DFT results

[optB88-vdW] TiNbSb in P4/nmm: formation energy from the elements = -0.19 eV per atom